At the r2SCAN on HSE06 geometries level, B on C's site next to vanadium (V, which isn't a vacancy) on Si's site in 4H-SiC (P63mc) (4H polytype, charge -1, spin 1/2, on the quasi-cubic site of C and the quasi-cubic site of Si, about Cs symmetry, nucleus: B with 3 Si at 1.92 to 1.93 Å and 1 V at 2.00 Å, part of the defect, 2.0 Å from the atom with the most spin) (remark: a mean over unlike nuclei or directions; sensitive to the k-mesh; in a test radical the isotropic part was over 25% off the all-electron value) shows an a_iso(¹¹B) of -21.6 MHz and an axial part b of the boron-11 hyperfine tensor (where A∥ = a + 2b) of 1.71 MHz.
At the r2SCAN on HSE06 geometries level, B(N)-N(B) in h-boron nitride (P63/mmc) (at the measured lattice, charge +1, spin 1/2, about Cs symmetry, nucleus: B with 3 N at 1.44 to 1.54 Å, 1.54 Å from the atom with the most spin) (remark: in a test radical the isotropic part was over 25% off the all-electron value) shows an a_iso(¹¹B) of -13.4 MHz and an axial part b of the boron-11 hyperfine tensor (where A∥ = a + 2b) of 1.54 MHz.
According to PBEsol on HSE06 geometries, B(Si)-Y(Hf) in hafnium silicate (HfSiO4) (I41/amd) (charge -1, spin 1/2, about Cs symmetry, nucleus: B with 4 O at 1.46 to 1.49 Å, part of the defect, 1.48 Å from the atom with the most spin) has an a_iso(¹¹B) of -15.3 MHz, an axial part b of the boron-11 hyperfine tensor (where A∥ = a + 2b) of -2.77 MHz, a CQ(¹¹B) of 0.65 MHz and an integrated spin magnetization in the atom's Voronoi volume of -0.009 electrons.
According to DD-PBE0 on HSE06 geometries, B on Mg's site next to interstitial H in MgO (Fm-3m) (charge +1, spin 1/2, about Cs symmetry, nucleus: B with 3 O at 1.47 to 1.51 Å, 1 H at 1.56 Å and 3 Mg at 2.49 to 2.52 Å, part of the defect and with the most spin) (remark: this charge is never the stable one) has an a_iso(¹¹B) of 347 MHz, an axial part b of the boron-11 hyperfine tensor (where A∥ = a + 2b) of 32.7 MHz, a CQ(¹¹B) of -0.68 MHz and an integrated spin magnetization in the atom's Voronoi volume of 0.338 electrons.
According to DD-PBE0 on HSE06 geometries, B(C)-O(C) in cubic diamond (carbon) (charge -2, spin 1/2, about C1 symmetry, nucleus: B with 1 O at 1.44 Å and 3 C at 1.57 to 1.61 Å, part of the defect, 2.77 Å from the atom with the most spin) has an a_iso(¹¹B) of -2.11 MHz, an axial part b of the boron-11 hyperfine tensor (where A∥ = a + 2b) of 1.14 MHz, a CQ(¹¹B) of 1.61 MHz and an integrated spin magnetization in the atom's Voronoi volume of 0.000 electrons.
At the r2SCAN on HSE06 geometries level, B(In)-H(i) in zinc-blende indium phosphide (F-43m) (charge 0, spin 1/2, about C3v symmetry, nucleus: B with 1 H at 1.27 Å and 3 P at 2.04 Å, part of the defect, 3.21 Å from the atom with the most spin) (remark: this charge is never the stable one; in a test radical the isotropic part was over 25% off the all-electron value) shows an a_iso(¹¹B) of 115 MHz and an axial part b of the boron-11 hyperfine tensor (where A∥ = a + 2b) of 14.9 MHz.
According to DD-PBE0 on HSE06 geometries, B(Ga)-Cd(Ga) in wurtzite gallium nitride (charge 0, spin 1/2, about C1 symmetry, nucleus: B with 4 N at 1.61 to 1.67 Å, part of the defect, 1.61 Å from the atom with the most spin) has an a_iso(¹¹B) of -18.3 MHz, an axial part b of the boron-11 hyperfine tensor (where A∥ = a + 2b) of 1.87 MHz and an integrated spin magnetization in the atom's Voronoi volume of -0.010 electrons.
According to hybrid DFT (HSE06), B(Si)-F(i) in zinc-blende Si0.5Ge0.5 (an ordered alloy, charge -1, spin 1/2, about C3v symmetry, nucleus: B with 1 F at 1.43 Å and 3 Ge at 2.14 Å, part of the defect, 3.63 Å from the atom with the most spin) (remark: this charge is never the stable one; probably depends on the cell's size; in a test radical the isotropic part was over 25% off the all-electron value) has an a_iso(¹¹B) of 1.75 MHz and an axial part b of the boron-11 hyperfine tensor (where A∥ = a + 2b) of 0.86 MHz.